| Crystal | Symmetry | Method | Result |
|---|---|---|---|
| Sr7CaMn3Ti5O24 | Cm | r2SCAN+U | nearest neighbours (Mn–O) 1.89 Å; nearest neighbours (Ti–O) 1.92 Å; nearest neighbours (Ca–O) 2.52 Å; nearest neighbours (Sr–O) 2.59 Å |
| Br₆InU | C2/m, #12 | r2SCAN+rVV10 | electron mass (at 2° from c) 1.8 m_e |